Simulation summary

amorphous ternary oxide containing indium and gallium in a mole ratio of 1 to 5, O atom (neighbours Ga at 1.86 Å (which has 4 O), Ga at 1.92 Å (5 O), In at 2.12 Å (5 O); 3.59 Å from the defect) at an O vacancy (charge 0; the missing O was bonded to 1 In and 2 Ga; nearest metals Ga at 1.5 Å, In at 1.8 Å, Ga at 2.3 Å, Ga at 3.2 Å and Ga at 3.4 Å), 1 eV broadening, energy scale calibrated to ZnO's measured peak; LAK with a full core hole on r2SCAN geometries (remark: such values missed their lab check; a learned potential made the glass); O K-edge absorption threshold (taken at a cross-section of 0.25 Mb) 532.47 eV; center of gravity of the O K-edge absorption from 528 to 548 eV 538.64 eV; location of the 1st of 3 maxima in the O K-edge absorption cross-section 533.9 eV; O K-edge absorption peak energy (2nd of 3 peaks) 537.9 eV; O K-edge XAS peak energy E_peak (3rd of 3) 541.8 eV
bare W(110), surface W atom (bonded to 10 W, and to 2 C and O of the adsorbate; 0.1 Å above the adsorbate-free surface's top heavy atom) beside the adsorbed product of the step CCTBA → CO* + C11H10Co2O5* (CCTBA dissociates at its Co-C bond), coverage 0.88 per nm²; r2SCAN+rVV10 (remark: the product may have lower forms); shortest W–W bond length 2.71 Å; largest bonded W–W distance 3.29 Å; closest W–C contact distance to the adsorbate 2.20 Å; longest W–C bond length to the adsorbate 2.24 Å; bond length between surface W and adsorbate O 2.31 Å
the reaction CH3OH* → CH3O* + H* on Ir(111) precovered with 7.8 CO per nm², 1.03 nm² cell; RPBE//rev-vdW-DF2 (remark: the layer rearranges into a higher form than its reference, and a lower one may exist; the reactant is unbound in this method, so this means little); activation energy (E_a) relative to the adsorbed reactant state 0.89 eV
gas-phase dissociation MnEt(CO)4⁺ → Mn(CO)4⁺ + C2H5; ωB97M-V//ωB97X-D3(BJ) (remark: not checked against measurements; far from the other functionals; the double hybrid and the other functionals disagree; a ground state's spin is unsure); dissociation energy at 0 K 1.69 eV